Simulation summary

CaAl2O4 in P21/c by DFT-r2SCAN (remark: without LO-TO splitting) -> highest-frequency Γ mode without LO–TO splitting 893 cm⁻¹
Li4ScSeBr5 in C2/m by DFT-r2SCAN (remark: without LO-TO splitting) -> highest-frequency Γ mode without LO–TO splitting 302 cm⁻¹
NaLi2BrCl2 in Cmc21 by DFT-r2SCAN (remark: without LO-TO splitting) -> highest-frequency Γ mode without LO–TO splitting 382 cm⁻¹
Pb2Cs3F7 in Pc by DFT-r2SCAN (remark: without LO-TO splitting) -> highest-frequency Γ mode without LO–TO splitting 410 cm⁻¹
Lu2CN2Cl4 in C2/m by r2SCAN+D4 (remark: without LO-TO splitting) -> highest-frequency Γ mode without LO–TO splitting 2079 cm⁻¹
natrolite (Na2Al2Si3O10·2H2O) by DFT-r2SCAN (remark: without LO-TO splitting) -> highest-frequency Γ mode without LO–TO splitting 3705 cm⁻¹
potassium fluorohafnate (K2HfF6) in P-3 by r2SCAN+rVV10 (remark: without LO-TO splitting) -> highest-frequency Γ mode without LO–TO splitting 598 cm⁻¹
TaZrN3 in C2/m by DFT-r2SCAN (remark: without LO-TO splitting) -> highest-frequency Γ mode without LO–TO splitting 709 cm⁻¹
LuNaKF5 in P-1 by r2SCAN+rVV10 (remark: without LO-TO splitting) -> highest-frequency Γ mode without LO–TO splitting 485 cm⁻¹
CsLiCl2 in P4/nmm by r2SCAN+rVV10 (remark: without LO-TO splitting) -> highest-frequency Γ mode without LO–TO splitting 386 cm⁻¹
CsBa2Br4Cl in I4/mcm by r2SCAN+rVV10 (remark: without LO-TO splitting) -> highest-frequency Γ mode without LO–TO splitting 154 cm⁻¹
La2NSeF in I-4m2 by DFT-r2SCAN (remark: without LO-TO splitting) -> highest-frequency Γ mode without LO–TO splitting 452 cm⁻¹
Th2SiP6O21 in P-1 by DFT-r2SCAN (remark: without LO-TO splitting) -> highest-frequency Γ mode without LO–TO splitting 1258 cm⁻¹
BiLiS2 in Fd-3m by DFT-HSE06 (remark: without LO-TO splitting) -> highest-frequency Γ mode without LO–TO splitting 264 cm⁻¹
Ca4N2IBr in R-3m by DFT-r2SCAN (remark: without LO-TO splitting) -> highest-frequency Γ mode without LO–TO splitting 485 cm⁻¹
OsSi4P4 in P1 by DFT-r2SCAN (remark: without LO-TO splitting) -> highest-frequency Γ mode without LO–TO splitting 530 cm⁻¹